Calculated properties

Compound; Case; Theory; Remark; C_Q(⁷¹Ga) [MHz]; Electric-field-gradient (EFG) asymmetry η
amorphous InGaZnO₄ quenched at 3 K/ps; Ga atom (bonded to 4 O at 1.83 to 1.86 Å), sample 5, generated by quenching, no defect introduced; r2SCAN meta-GGA; "such values missed their lab check; a learned potential made the glass; the sign means little, as η is near 1"; -10.3; 0.98